DFT results

crystal, symmetry, experimental value, theory, B_0 [GPa]
K5Sr2Bi3, No. 139, -, PET-OMat-S (machine-learned potential), 14
Cs2CuAlCl6, No. 123, -, PET-OMAD-S (machine-learned potential), 24
ordered AlP0.5As0.5, No. 115, -, GFN1-xTB (tight binding), 69
Hg6Se5Te, No. 156, -, SevenNet-0 (machine-learned potential), 40
TaAlCo6, P-6m2, -, MACE-MPA-0 (machine-learned potential), 197
ordered Sc0.4In0.4Al0.2N, No. 8, -, GGA-PBEsol, 200
Ga2Al2NP3, No. 8, -, PET-MAD-S 1.6 (machine-learned potential), 99
Ir, -, "bulk modulus 341 GPa (fcc, 300 K, neon pressure medium, to 70 GPa, XRD compression)", GGA-PBEsol, 390